Simulation summary

tetragonal Cs4BiCl (I41/amd)
functional: r²SCAN+rVV10
magnetic moment per atom: 0.00 μ_B/atom

hexagonal Ba6PbGe2 (P-62m)
functional: r²SCAN+rVV10
modulus of rigidity: 12 GPa
E-modulus: 31 GPa